Calculated properties

formula	symmetry	case	theory	remark	result
P4mm PbTiO$_3$(001) slab between two SrO-terminated SrVO$_3$(001) electrodes held at the same potential	-	17 cation planes thick, ending in TiO2, cubic perovskite SrVO3 strained to fit the film, abrupt single-domain model	PBEsol on r2SCAN+rVV10 geometries	the same calculation in r2SCAN+rVV10 missed its lab check; sensitive to spin; carriers spilled into the film in r2SCAN+rVV10, so barriers and fields reflect a pinned band edge, not the interface; includes any change in the interface's bonding	n-type SBH difference between polarization states (away from minus toward the electrode) 1.16 eV
the reaction HCl* → Cl* + H* on Ru(0001)	-	-	harmonic transition-state theory on rev-vdW-DF2	this method missed its lab check on barriers; no saddle was found on the path	base-10 logarithm of the forward reaction rate constant in s⁻¹ at 200 °C 12.0; base-10 logarithm of the forward reaction rate constant in s⁻¹ at 300 °C 12.3; base-10 logarithm of the forward reaction rate constant in s⁻¹ at 400 °C 12.5; common logarithm of the rate constant of the back reaction in s⁻¹ per site, at 300 °C and unit coverages -3.8; log10 of the reactive sticking coefficient at 300 °C 0.0
HfSiO$_4$ (amorphous)	-	reaction Hf-O + H2O → Hf-OH + H-O of one molecule with one Hf-O bond, at one 2.07 Å bond picked as typical, with the attacked Hf bonded to 6 O, and the leaving O to 3 Hf at angles of 98° and 138° to the bond	rev-vdW-DF2 on r2SCAN+rVV10 geometries	not checked against measurements; a learned potential made the glass; other bonds change too; the search is unsure in glasses with a metal	energy of the pre-reaction complex relative to the gas-phase molecule and the bare glass -1.07 eV
gaseous SiF3(NSi2H6)	-	NSi2H6: disilylamido	PBE0-D3(BJ)	-	r(Si-F) between the central atom and the ligand 1.575 Å; r(Si-N) between the central atom and the ligand 1.681 Å; IAO partial charge of the central Si atom 1.99 e; atoms-in-molecules (AIM) charge of the central Si atom 3.29 e
F$_2$ adsorbed on OH-terminated amorphous SiO$_2$ (4.1 OH nm⁻²)	-	coverage 0.69 per nm², intact	RPBE-D3//r2SCAN+rVV10	the same calculation in r2SCAN+rVV10 missed its lab check; one small patch, and a learned potential made the glass; the surface is metastable, as it has a lower form; at best metastable, as a reacted form is lower in r2SCAN+rVV10	electronic adsorption energy ΔE$_{ads}$, exothermic negative -0.25 eV
freestanding (010)-oriented HfO$_2$ thin film 6 cation layers thick, cut from the ferroelectric orthorhombic Pca2_1 phase	-	polar axis c, with 2 × (O replaced by 2 F) on each face per 26 Å² cell	r2SCAN+rVV10	not checked against measurements	percent change in the distance between cation planes 1 and 2 with respect to the bulk (counting inward from each surface and averaging the two) 9.2 %; percent change in the distance between cation planes 2 and 3 with respect to the bulk (counting inward from each surface and averaging the two) -1.5 %; percent change in the distance between cation planes 3 and 4 with respect to the bulk (counting inward from each surface and averaging the two) 2.0 %
zinc-blende AlAs	F-43m	vacancy of Al, in its lowest form at each charge	DFT (r2SCAN)	the same atoms are lower as another defect; the spin is unsure; one charge would lose its carrier to a band; not checked against measurements	charge-state transition level (+/0) referenced to the VBM -0.10 eV; pressure coefficient of ε(+1/0) − E$_V$ -40 meV/GPa; pressure coefficient of the (+1/0) transition level relative to the conduction band, as depth below the CBM 20 meV/GPa
low-density amorphous structure of InGaZnO$_4$ at 5.53 grams per cubic centimetre	-	O atom (neighbours Ga at 1.83 Å (which has 4 O), Zn at 1.91 Å (4 O), Zn at 1.97 Å (4 O); 2.53 Å from the defect) at an O vacancy (charge 0; the missing O was bonded to 2 In and 2 Zn; nearest metals In at 1.6 Å, In at 1.9 Å, Zn at 2.4 Å, Zn at 3.1 Å and Ga at 3.6 Å)	DFT (r2SCAN)	such values missed their lab check; a learned potential made the glass	¹⁷O quadrupolar coupling constant C_Q 4.70 MHz; electric field gradient asymmetry parameter 0.22
Mg/Ti co-substituted wurtzite AlN with cation-site fractions of 25% Mg and 25% Ti	-	stress-free, one quasi-random Al24Mg12Ti12N48 cell, single domain	DFT (LDA)	not checked against measurements	e33 2.37 C/m2; e31 -0.65 C/m2; e15 -0.23 C/m2; e$_{31}$,eff of a substrate-clamped thin film -2.32 C/m2
clean (110) surface of InP	-	surface In atom (bonded to 3 P, and to Cl of the adsorbate; 0.2 Å below the adsorbate-free surface's top heavy atom) beside reacted Cl2 (split into Cl (on In) and Cl (on P)), coverage 0.68 per nm²	r2SCAN on r2SCAN+rVV10 geometries	other products may be lower	Bader effective charge of indium in the ground state 1.09 e; final-state partial charge on In from Bader analysis, including the charge of the core hole 1.28 e
SiO2 on Si(110)	-	O atom (bonded to 2 Si at 1.63 to 1.67 Å with an angle of 127°; 3.3 Å from the defect's centre; 0.9 Å into the amorphous SiO2 from the interface) at a Si dangling bond (backed by three Si, a centre of the Pb family) (charge 0; spin moment 1 μB; 0.9 Å into the Si from the interface) in a stack	PBEsol ΔSCF on HSE06 geometries	atoms' shifts narrowly missed their lab check; one small model of the interface	O 1s initial-state shift referenced to the same atom without the defect 0.00 eV; final-state component of the O 1s CLS vs. the same atom in the defect-free cell -0.02 eV
the gas-phase dissociation ZrCp(NH2)2 → ZrCp(NH2) + NH2	-	-	ωB97M-V//ωB97X-D3(BJ)	not checked against measurements	bond strength (BDE, 0 K) 4.40 eV
AlN(10-10), with one NH2 on each top Al and one H on each top N, after replacing 6.5 NH2 per nm² by Cl	-	reaction NH2(surface) + HCl(g) → Cl(surface) + NH3(g), 0.93 nm² cell	RPBE//r2SCAN+rVV10	not checked against measurements	ΔE$_r$ averaged over coverage from 0 to this value -0.77 eV; interval-averaged reaction energy (coverage from 4.3/nm² to the current coverage) -0.40 eV
MoO$_2$ adsorbate on a Mo/Si-terminated (110) slab of tetragonal MoSi$_2$	-	-	rev-vdW-DF2	this method missed its lab check	adsorbate binding energy (negative = attractive) -5.49 eV; reaction energy of formation from solid molybdenum, gaseous H$_2$O and gaseous H$_2$ -1.22 eV
dissociation of adsorbed C2 into 2 C adatoms on Si-terminated Mo$_3$Si(110)	-	-	optB88-vdW//rev-vdW-DF2	not checked against measurements	energy of reaction with all species adsorbed separately 1.43 eV
Pt_3 on TiN(111) whose next N layer is fully replaced by NH	-	unreacted with the surface	r2SCAN+rVV10	this method missed its lab check; rests on an intact structure that is metastable against reacting with the surface; an idealized termination	energy of the heaped or upright form less the flat-lying form -0.93 eV